Computed values

free-standing (-101) slab of monoclinic (P21/c) Hf0.5Zr0.5O2 with 5 cation layers, Hf and Zr in alternate planes, bare; one-shot HSE06 on r2SCAN+rVV10 orbitals and geometries (remark: not checked against measurements; the k-mesh can miss a band edge); ionisation energy (face with the higher vacuum level): 7.61 eV; ionisation energy (face with the lower vacuum level): 7.56 eV; electron affinity (face with the higher vacuum level): 2.11 eV; electron affinity (face with the lower vacuum level): 2.06 eV; theoretical band gap (counting any surface states): 5.50 eV
unsupported 8-cation-layer HfO2 (101) slab cleaved from the tetragonal P42/nmc phase, indexed on a 3.6 × 3.6 × 5.2 Å cell, with 4 × (O replaced by 2 F) on each face per 45 Å² cell; r2SCAN+rVV10 (remark: not checked against measurements; it may have no barrier to the lower form; only metastable; the k-mesh can miss a band edge); ionisation energy (face with the higher vacuum level): 8.29 eV; ionisation energy (face with the lower vacuum level): 8.14 eV; electron affinity (face with the higher vacuum level): 3.55 eV; electron affinity (face with the lower vacuum level): 3.40 eV; theoretical band gap (counting any surface states): 4.74 eV
free-standing (-111) slab of monoclinic (P21/c) ZrO2 with 5 cation layers, bare; r2SCAN+rVV10 (remark: the same calculation in HSE06 missed its lab check; the k-mesh can miss a band edge); ionisation energy (from the bulk band edge, mean of both faces): 7.16 eV